Simulation summary

r2SCAN meta-GGA run on SrGaAl2Si in P-3m1, Au substituting for Ga, 1 in 8 finished: D(E) averaged from about 0.4 eV below to about 0.4 eV above EF = 0.307 states/eV per atom
DFT-LDA run on TaNbS8 in P422, #89 (remark: doubtful) finished: D(E) averaged from about 0.4 eV below to about 0.4 eV above EF = 0.248 states/eV per atom
GGA-PBE run on YF, freestanding sheet (remark: doubtful) finished: D(E) averaged from about 0.4 eV below to about 0.4 eV above EF = 1.072 states/eV per atom
DFT-LDA run on PbSiGe2 in P-4m2, #115, bismuth on the silicon site (Bi_Si), 1 in 8 finished: D(E) averaged from about 0.4 eV below to about 0.4 eV above EF = 0.179 states/eV per atom
r²SCAN+rVV10 run on LiCaSn in P-6m2, #187, cadmium on the lithium site (Cd_Li) (3-fold site), 1 in 12 (remark: doubtful) finished: D(E) averaged from about 0.4 eV below to about 0.4 eV above EF = 0.305 states/eV per atom
DFT-LDA run on TiH in Fm-3m, #225, tungsten on the titanium site (W_Ti), 1 in 16 finished: D(E) averaged from about 0.4 eV below to about 0.4 eV above EF = 0.847 states/eV per atom
DFT-LDA run on orthorhombic PtSi, germanium on the silicon site (Ge_Si), 12.5% Ge finished: D(E) averaged from about 0.4 eV below to about 0.4 eV above EF = 0.243 states/eV per atom
r2SCAN meta-GGA run on YC6 in P63/mmc, neutral C interstitial, 42-atom cell finished: D(E) averaged from about 0.4 eV below to about 0.4 eV above EF = 0.188 states/eV per atom
PBE+D3(BJ) run on Cu, neutral hydrogen in an interstitial position (H_i), 27-atom cell finished: D(E) averaged from about 0.4 eV below to about 0.4 eV above EF = 0.296 states/eV per atom
GGA-PBE run on Ru2Al3 in I4/mmm, #139, indium on the aluminum site (In_Al) (next to 9 Al and 5 Ru), 1 in 27 finished: D(E) averaged from about 0.4 eV below to about 0.4 eV above EF = 0.335 states/eV per atom
GGA-PBEsol run on hexagonal NbB2, neutral nitrogen in an interstitial position (N_i), 24-atom cell finished: D(E) averaged from about 0.4 eV below to about 0.4 eV above EF = 0.310 states/eV per atom
GGA-PBE run on Co2PtPdSi2 in P-4m2, #115 finished: D(E) averaged from about 0.4 eV below to about 0.4 eV above EF = 0.525 states/eV per atom, G_VRH = 70.60 GPa, VRH-averaged elastic modulus E = 188.2 GPa, elastic constant C11 = 280.7 GPa, elastic constant C12 = 176.6 GPa, elastic constant C13 = 112.1 GPa